- gallium nitride (GaN), sulfur-vacancy pair (S_N–V_Ga), charge -1, spin 1/2, about C1 symmetry, nucleus: Ga with 4 N at 1.93 to 1.95 Å, 1.93 Å from the atom with the most spin: DD-PBE0 on HSE06 geometries C_Q(⁶⁹Ga) 11.7 MHz, spin density integrated over the atom's Voronoi cell -0.005 electrons
- reaction Ni(CH2CHCH2)(Cp)* → Ni(Cp)* + CH2CHCH2* on Si-terminated NiSi2(111) precovered with 7.8 Cl per nm², in-plane cell area 1.15 nm²: harmonic transition-state theory on optB88-vdW//rev-vdW-DF2 (remark: the same calculation in rev-vdW-DF2 missed its lab check on clean surfaces' barriers; the surface itself rearranges; the layer rearranges into a higher form than its reference, and a lower one may exist; may be too fast, as any rise to the separated fragments isn't counted) log10(k_f/s⁻¹) at 200 °C -6.2, log10(k_f/s⁻¹) at 300 °C -3.0, log10(k_f/s⁻¹) at 400 °C -0.7, log10 of the reactive sticking coefficient at 300 °C, neglecting site blocking by the layer -13.0
- cassiterite (tin dioxide), tin-vacancy-assisted migration of tin-site zirconium, path: the lowest for long-range travel, charge -4: r²SCAN (remark: not checked against measurements) activation barrier for hopping 3.43 eV, pressure derivative of the migration barrier, dE_m/dP -2.2 Å3, biaxial strain sensitivity of the activation energy for migration, (001) plane, tension positive 18 meV/%, smallest signed change in migration barrier per unit tensile strain over all orientations, uniaxial stress along [100] -95 meV/%, maximum strain derivative of the migration barrier over orientations, uniaxial stress along [100] (tensile strain positive) 102 meV/%
- the reaction CH3CHNHCH3* → CH3CNHCH3* + H* on Co/Si-terminated CoSi2(110): rev-vdW-DF2 (remark: this method missed its lab check) energy barrier for the surface reaction from the adsorbed initial state 1.11 eV
- zinc oxide (ZnO), sodium-sodium pair (Na_Zn–Na_Zn), charge -1, spin 1/2, about Cs symmetry, nucleus: Zn with 4 O at 1.93 to 2.00 Å, 4.59 Å from the atom with the most spin, mean of 2 alike: DD-PBE0 on HSE06 geometries ⁶⁷Zn quadrupolar coupling constant C_Q -8.47 MHz, spin density integrated over the atom's Voronoi cell 0.001 electrons
- adsorbate-free Ir(111), N atom (in C4H12N2Ti; bonded to 2 C and Ti) of the adsorbed product of the step Ti(NMe2)3* → Ti(NMe2)2* + NMe2* (earlier: Ti(NMe2)4 dissociates at its bond to NMe2), 0.98 nm⁻² coverage: RPBE ΔSCF on r2SCAN+rVV10 geometries (remark: not checked against measurements; the product may have lower forms) N 1s binding energy shift with respect to N bound to 2 C and one Ti in gas-phase TDMAT (work function of the adsorbate-free surface added) 0.22 eV
- hexagonal molybdenum phosphide (MoP) (P6̄m2, No. 187), free-standing (112̄0) slab, 1.13 nm thick,, 7 atomic planes, ordered array of 5.6 H adatoms per nm² on the upper surface, at 300 K, current flow in the [11̄00] direction: RPBE on rescaled r2SCAN geometries (remark: not checked against measurements; functionals differ widely on its moments; for the clean film: very sensitive to the Fermi level) fraction of the adsorbate-free film's ballistic conductance along the same lattice direction 1.06
- vanadium at the Σ3 (111)[11̄0] symmetric tilt grain boundary in fcc copper, 1 solute atom per 0.66 nm²: r²SCAN (remark: this method missed its lab check) E_seg at the most favorable segregation site, relative to a substitutional site in bulk Cu (negative if bound) 0.02 eV
- monoclinic zirconia, yttrium-hydrogen pair (Y_Zr–Hᵢ), charge -1, spin 1/2, about C1 symmetry, nucleus: Zr with 7 O at 2.03 to 2.29 Å, 3.32 Å from the atom with the most spin: HSE06 (remark: hardly checked against measurements for such a metal; this charge is never the stable one; much of the isotropic part may be the PAW potential's error; the isotropic part is numerically unsure by about 3 MHz; the orbital term is left out, and may be large; the isotropic part lacks core polarization) ⁹¹Zr hyperfine interaction tensor eigenvalue closest to zero 6.08 MHz, intermediate-magnitude principal value of the ⁹¹Zr hyperfine tensor 9.26 MHz, largest-magnitude principal value of the ⁹¹Zr hyperfine tensor 11.2 MHz
- magnesium oxide (MgO), tin at an interstitial site (Snᵢ), in the lowest-energy configuration along its migration path: r²SCAN (remark: not checked against measurements) relaxation volume ΔV_rel of the +2 charge state, Fermi energy at the valence band edge 39.1 Å3, charge-state +2 relaxation volume, Fermi level pinned to the conduction band edge 58.7 Å3
- Si(100)-(2×1), with one OH and one H on each dimer, and every OH on the same side of the row, O atom (in C4H12O4Ti; bonded to C and Ti; one of 2 alike) of reacted Ti(OMe)4 (turned into C4H13O5Ti (with OH from the slab, on Si)), coverage 0.85 per nm²: r2SCAN on r2SCAN+rVV10 geometries (remark: the surface is metastable, as it has a lower form; other products may be lower) ground-state q_Bader(O) -1.13 e, Bader charge on core-ionised O, counting the hole's positive charge -0.68 e, increase in the adsorbate's Bader electron population with the core hole (an overestimate of the charge transfer) 0.19, range of initial-state O 1s core-level shifts among like atoms (max − min) 0.14 eV
- hydroxylated α-cristobalite SiO₂(101) (single silanols, 4.9 OH/nm²), band of the Mo-O stretch of O bonded to Mo and Si (mixed with the Si-O stretch of O bonded to Mo and Si; one mode per cell) at the reacting site before the step O-MoCl4* + SiH4 → O-MoHCl3* + SiH3Cl (earlier: MoCl5 binds at O-H and loses Cl as HCl), in-plane cell area of 1.6 nm²: r2SCAN+rVV10 (remark: not checked against measurements) infrared band strength per cell for out-of-plane polarisation 350 km/mol
- F⁻-induced cleavage of the Si-C bond of SiF₃-CH₂F in water (cluster model of an as-deposited or plasma-treated low-k film), 3 additional explicit water molecules, 1 M etchant, associative mechanism: PBE0-D3(BJ)/SMD//B3LYP-D4 (remark: this method missed its lab check) relative free energy ΔG of the adduct IM1 at 25 °C (separated reactants taken as zero) -28.6 kJ/mol, Gibbs energy of the Si–O bond-forming transition state (TS2) at 25 °C measured from the reactants at infinite separation -5.5 kJ/mol, ΔG(separated reactants → adduct Int2) at 25 °C -11.7 kJ/mol, TS3 ΔG relative to infinitely separated reactants, Si-C cleavage and H transfer, 25 °C 88.5 kJ/mol, G(product complex) − G(separated reactants) at 25 °C -129.2 kJ/mol
- In-Ga-Zn oxide (amorphous, 10:1:1 metal atomic ratio), O atom (bonded to 4 In at 2.13 to 2.31 Å), quenched, defect-free, sample ID 6: r2SCAN with semicore states (remark: such values missed their lab check; a learned potential made the glass) ¹⁷O quadrupolar coupling constant C_Q -1.75 MHz
- a-Ga-Zn-O (cation ratio Ga:Zn = 1:5), O atom (bonded to 4 Zn; 3.06 Å from the defect) at interstitial H (charge -1; as H on metal; nearest metals Zn at 1.6 Å, Ga at 2.6 Å, Zn at 2.7 Å, Zn at 3.0 Å and Ga at 3.0 Å): r²SCAN (remark: such values missed their lab check; a learned potential made the glass; usually not the lowest form at this charge; includes a lasting rearrangement of the glass) ¹⁷O quadrupolar coupling constant C_Q -1.65 MHz, electric field gradient asymmetry parameter 0.37
- trigonal Ni₂Al₃ (P3̄m1, No. 164), V_Ni–F complex, F adjacent to 2 Al: r²SCAN (remark: rough, from a coarse k-mesh) defect relaxation volume 4.3 Å3
- In-Ga-Zn oxide (amorphous, 2:1:2 metal atomic ratio), O atom (bonded to 2 Ga and 2 Zn; 2.98 Å from the defect) at an O vacancy holding one H (charge +1; as H on metal; the missing O was bonded to 2 In and 1 Zn; nearest metals In at 2.0 Å, Zn at 2.1 Å, In at 2.1 Å, Zn at 2.9 Å and Ga at 3.6 Å): r²SCAN (remark: not checked against measurements; a learned potential made the glass; without the cell's charged background, about 0.2 eV higher per unit of positive charge; with the core hole its sign may differ) O 1s binding energy shift without final-state effects, relative to the O average in the defect-free film 0.62 eV, change in the atom's initial-state O 1s binding energy on introducing the defect 0.15 eV
- reaction CO* → C* + O* on Si/Ti-terminated C54-TiSi2(131) (axes a < b < c): harmonic transition-state theory on optB88-vdW//rev-vdW-DF2 (remark: the same calculation in rev-vdW-DF2 missed its lab check on barriers; the surface itself rearranges) log10 of the backward rate constant in site⁻¹ s⁻¹ at 300 °C and unit coverages -5.1
- H-terminated (110) face of diamond, neutral Si atom on C's site, A = 1.07 nm² per surface cell: r2SCAN+rVV10 q_Bader(Si), first atomic layer 2.92 e, Si Bader charge, second atomic layer 3.03 e, Bader charge of Si in the second subsurface layer 3.06 e, atoms-in-molecules charge of Si, fourth atomic layer 3.07 e, net Bader charge on the Si atom, fifth atomic layer 3.07 e
- P21/c HfO₂ co-doped with 6.25% Al on the cation sublattice and 3.12% H on the anion sublattice, fully relaxed, single Hf₃₀Al₂O₆₂H₂ SQS: r2SCAN+rVV10 mean Al charge state from Bader partitioning, positive for electron loss 2.59 e, mean Hf charge state from Bader partitioning, positive for electron loss 2.71 e, mean O charge state from Bader partitioning, positive for electron loss -1.38 e, mean H charge state from Bader partitioning, positive for electron loss -0.61 e
- a-In-Ga-O (cation ratio In:Ga = 1:2), O atom (neighbours Ga at 1.82 Å (which has 4 O), Ga at 1.96 Å (3 O), In at 2.10 Å (5 O); 2.35 Å from the defect) at an O vacancy (charge 0; the missing O was bonded to 1 In and 2 Ga; nearest metals Ga at 1.5 Å, In at 1.9 Å, Ga at 2.4 Å, In at 3.2 Å and Ga at 3.6 Å): r²SCAN (remark: not checked against measurements; a learned potential made the glass; with the core hole its sign may differ) O 1s binding energy shift without final-state effects, relative to the O average in the defect-free film 0.56 eV, change in the atom's initial-state O 1s binding energy on introducing the defect 0.45 eV
- gallium phosphide (GaP), silicon substituting for phosphorus (Si_P), charge 0, spin 1/2, about Cs symmetry, nucleus: Si with 4 Ga at 2.36 to 2.45 Å, part of the defect and with the most spin: HSE06 (remark: probably depends on the cell's size; sensitive to the k-mesh; the isotropic part lacks core polarization) ²⁹Si isotropic hyperfine coupling constant -1.08 MHz, anisotropic ²⁹Si hyperfine constant b (A∥ = a + 2b) -29.9 MHz
- amorphous In-Ga-Zn oxide (In:Ga:Zn = 1:1:2), O atom (neighbours Ga at 1.85 Å (which has 4 O), Ga at 1.87 Å (4 O), Zn at 1.89 Å (4 O); 3.71 Å from the defect) at an O vacancy (charge 0; the missing O was bonded to 2 Ga and 1 Zn; nearest metals Zn at 1.5 Å, Ga at 1.8 Å, Ga at 2.1 Å, Zn at 3.1 Å and Zn at 3.3 Å), 1 eV broadening, energy scale calibrated to ZnO's measured peak: r2SCAN with a full core hole (remark: not checked against measurements; a learned potential made the glass; includes a lasting rearrangement of the glass) X-ray absorption cross-section σ at O K-edge peak 1 of 3 1.23 Mb, O K-edge XAS peak cross-section (peak 2 of 3) 0.46 Mb, oxygen K-edge X-ray absorption cross section at peak 3 of 3 0.45 Mb
- Sc/V co-substituted rutile TiO₂ (1 Sc and 1 V per 16 f.u., each replacing one Ti), stress-free Cm structure, most stable atomic arrangement found, ideal rutile cell setting (a ≤ b): PBEsol on r2SCAN+rVV10 geometries (remark: this method missed its lab check) clamped-ion permittivity ε_∞,a 7.19, bb component of the electronic dielectric tensor 7.19, optical-frequency dielectric constant for E ∥ c 8.48